First-principles data

cubic radium thallium tantalum oxide Ra2TlTaO6 [Fm-3m] by AM05 -> static dielectric constant 38.2
BaSrO4 [Cmmm] by DFT-PBEsol (remark: doubtful: two programs disagree under PBEsol) -> static dielectric constant 20.9
cubic cesium rubidium potassium antimonide CsRbKSb [F-43m] by DFT-PBEsol (remark: doubtful) -> static dielectric constant 18.6
tetragonal SiS2 [I-42d] by DFT (r2SCAN) -> static dielectric constant 7.1
triclinic Ag2TaAsO6 [P-1] by DFT (r2SCAN) -> static dielectric constant 12.9
FrCsTiCl6 [F-43m] by DFT (r2SCAN) -> static dielectric constant 6.0
zinc-blende cadmium sulfide [F-43m] by DFT-PBEsol (remark: doubtful) -> static dielectric constant 9.9 [experiment: CdS (P63mc): static permittivity 8.9 (300 K)]
chalcopyrite silver aluminum sulfide by r²SCAN+D3(BJ)-ATM -> static dielectric constant 7.5